With PBEsol, we obtain for diffusion of the Co vacancy along the coincidence interface of B20 CoSi(001) with Ru(0001) (matched at 5:15 surface cells, rotated by 11.6°, Ru strained by 2.5% and -1.4%) (remark: the same calculation in r2SCAN missed its lab check; an idealized interface; not relaxed in its magnetic state; the saddle's electronic state is unsure; the interface was relaxed in a higher electronic state) a lowest-direction migration energy relative to bulk of -0.71 eV and a migration barrier in the easiest direction minus the bulk's, plus the segregation energy of -1.40 eV.